Simulation summary

According to r2SCAN+U, NaTlRhMo2O3(PO4)3 (P1) has a modulus of elasticity in shear of 54 GPa and a modulus of elasticity of 137 GPa.
According to r2SCAN+U, HfMoO4 (P21/c) has a formation enthalpy of -2.9 eV/atom.
At the DFT-r2SCAN level, Mg4Ru2O9 (P-3c1) shows a volume per atom of 10 Å³/atom.
According to DFT-r2SCAN, LiFeAl3As4 (R3m) has a volume per atom of 21 Å³/atom.
According to DFT-r2SCAN, cubic strontium cobaltite has a bulk modulus of 163 GPa.
At the r2SCAN+rVV10 level, NiTiTe4 (P21/m) (remark: the magnetic order is undecided) shows a max. atomic moment of 0.37 μB, a μ_0M_s of 0.00 T, an unsigned degree of spin polarisation at EF of 0.00 % and a lowest energy among non-FM spin configurations, referenced to FM of 0.0 meV per magnetic atom.
At the DFT-r2SCAN level, EuNi3N3 (Pmm2) shows a volume per atom of 16 Å³/atom.
According to r2SCAN+U, MgVSi2O6 (C2/c) has a formation enthalpy of -2.9 eV/atom.